r2SCAN+rVV10 predicts that Li2HgPuCl8 (P2/m) has an E_f of -1.8 eV atom⁻¹.
r2SCAN+rVV10 predicts that CsLiPaS3 (Cmcm) has a Li–S nearest-neighbor distance of 2.41 angstrom, a Pa–S nearest-neighbor distance of 2.75 angstrom and a Cs–S nearest-neighbor distance of 3.53 angstrom.